Computed values

FeN (space group #216) by PBEsol+U → elastic tensor component C$_{11}$ 220 GPa, elastic tensor component C$_{12}$ 144 GPa, elastic tensor component C$_{44}$ 72.9 GPa
Mg$_{2}$Ni$_{3}$O$_{8}$ (space group #12), at T = 300 K by r2SCAN+U → phonon thermal conductivity (κ$_{ph}$) 25 W m-1 K-1, monoisotopic lattice thermal conductivity 26 W m-1 K-1, phonon thermal conductivity for a grain size of 100 nm 14 W m-1 K-1, phononic thermal diffusivity 8.4 mm²/s, ρc_v 2.96 MJ/(m³ K), heat-capacity-weighted anharmonic linewidth (% of frequency) 0.77
Er2Ru2O7 (space group Fd-3m) by DFT (r2SCAN) (remark: 4f levels left out) → calculated smallest direct band-gap energy E$_{g}$,dir 0.33 eV
LiBeP (space group #129) by r2SCAN + spin-orbit coupling → undoped Seebeck coefficient at 900 K -19 uV/K